When Ir3WO8 (Immm) is calculated with vdW-DF-C09 (remark: doubtful: it includes the strain energy of another functional's geometry), the formation energy referenced to the P42/mnm phases of IrO2 and WO2 is -8.017 meV per atom.